An O atom (bonded to 1 In, 1 Ga and 2 Zn at 1.92 to 2.26 Å) in amorphous InGaZnO4 generated with a cooling rate of 270 K/ps (defect-free, quenched sample 3) was studied in r2SCAN with semicore states (remark: such values missed their lab check; a learned potential made the glass), where its quadrupole coupling C_Q of ¹⁷O equals -1.01 MHz.